{"formula": "manganese titanium sulfide MnTi15S32", "sg": "Cm, no. 8", "xc": "DFT-r2SCAN", "formation energy [eV per atom]": -1.4}
{"formula": "platinum indium antimonide Pt2InSb", "sg": "P-6m2, no. 187", "xc": "r2SCAN+rVV10", "formation energy [eV per atom]": -0.6}
{"formula": "intermetallic Pt6ZnIn", "sg": "Fm-3m, no. 225", "xc": "DFT-r2SCAN", "formation energy [eV per atom]": -0.4}
{"formula": "zirconium copper silicide Zr3Cu4Si4", "sg": "Immm, no. 71", "xc": "DFT-r2SCAN", "formation energy [eV per atom]": -0.6}
{"formula": "magnesium mercury oxide MgHgO2", "sg": "R-3m, no. 166", "xc": "DFT-r2SCAN", "formation energy [eV per atom]": -1.7}
{"formula": "AlZr31N32", "sg": "Pm-3m", "xc": "DFT-r2SCAN", "formation energy [eV per atom]": -1.9}
{"formula": "Ag16Cu8NiO4(PO4)7", "sg": "P1, no. 1", "xc": "DFT-r2SCAN", "formation energy [eV per atom]": -1.1}
{"formula": "nickeline (nickel monoarsenide)", "xc": "DFT-r2SCAN", "formation energy [eV per atom]": -0.3, "experimental value": "formation enthalpy -72 kJ/mol, or -0.373 eV/atom (hexagonal, 298 K)"}
{"formula": "VZn6", "sg": "Fm-3m", "xc": "r2SCAN+rVV10", "formation energy [eV per atom]": 0.0}
{"formula": "intermetallic ErPt7", "sg": "Fm-3m, no. 225", "xc": "DFT-r2SCAN", "formation energy [eV per atom]": -0.6}
{"formula": "Ca16Mo15SiO48", "sg": "P-1", "xc": "r2SCAN+U", "formation energy [eV per atom]": -2.7}
{"formula": "lithium copper aluminum oxide LiCuAl2O4", "sg": "I-4, no. 82", "xc": "DFT-r2SCAN", "formation energy [eV per atom]": -2.5}
{"formula": "Sr15BiGe16O48", "sg": "I4mm, no. 107", "xc": "DFT-r2SCAN", "formation energy [eV per atom]": -2.4}
{"formula": "Pr3Si2S8Cl", "sg": "C2/c, no. 15", "xc": "r2SCAN+rVV10", "formation energy [eV per atom]": -1.8}
{"formula": "intermetallic Ta3Ni2", "sg": "I4/mmm, no. 139", "xc": "DFT-r2SCAN", "formation energy [eV per atom]": -0.2}
{"formula": "Hg24Cd8BTe32", "sg": "Cm, no. 8", "case": "treated as non-magnetic", "xc": "r2SCAN+rVV10", "formation energy [eV per atom]": -0.2}
{"formula": "manganese zirconium selenide Mn2ZrSe6", "sg": "P-3m1, no. 164", "xc": "r2SCAN+rVV10", "formation energy [eV per atom]": -1.0}
{"formula": "niobium nitride Nb4N5", "sg": "I4/m, no. 87", "xc": "DFT-r2SCAN", "formation energy [eV per atom]": -1.2}
{"formula": "molybdenum silicide Mo3Si4", "sg": "I4/mmm, no. 139", "xc": "DFT-r2SCAN", "formation energy [eV per atom]": -0.4}
{"formula": "B1 holmium monophosphide", "xc": "r2SCAN+rVV10", "formation energy [eV per atom]": -1.9}
{"formula": "double perovskite Sr2InOsO6", "xc": "DFT-r2SCAN", "formation energy [eV per atom]": -2.2}
{"formula": "indium gallium oxide In2Ga4O9", "sg": "P-3c1, no. 165", "xc": "r2SCAN+rVV10", "formation energy [eV per atom]": -2.0}
{"formula": "La5Te4I", "sg": "I4/m, no. 87", "xc": "r2SCAN+rVV10", "formation energy [eV per atom]": -1.7}
{"formula": "CaMnC", "sg": "P42/nnm", "xc": "r2SCAN+rVV10", "formation energy [eV per atom]": 0.0}
{"formula": "Tl2O (thallous oxide)", "sg": "R-3m, no. 166", "xc": "optB86b-vdW", "formation energy [eV per atom]": -0.6, "experimental value": "formation enthalpy -178.7 kJ/mol (298 K)"}
{"formula": "Cd2SbI", "sg": "I-42d, no. 122", "xc": "r2SCAN+rVV10", "formation energy [eV per atom]": -0.3}
{"formula": "Rb2SnO2S", "sg": "Cmcm, no. 63", "xc": "r2SCAN+rVV10", "formation energy [eV per atom]": -1.7}
{"formula": "Ag3Sn2", "sg": "Pnma", "xc": "r2SCAN+rVV10", "formation energy [eV per atom]": 0.1}
{"formula": "manganese nitride Mn4N3", "sg": "P4/mmm, no. 123", "xc": "DFT-r2SCAN", "formation energy [eV per atom]": -0.6}
{"formula": "Pt9Cu3B5", "sg": "P-62m", "xc": "DFT-r2SCAN", "formation energy [eV per atom]": -0.2}
{"formula": "PbNiO3 (lead nickelate)", "sg": "R3c, no. 161", "xc": "DFT-r2SCAN", "formation energy [eV per atom]": -1.1}
{"formula": "strontium gallium tin nitride Sr2GaSnN", "sg": "P21/m, no. 11", "xc": "DFT-r2SCAN", "formation energy [eV per atom]": -0.8}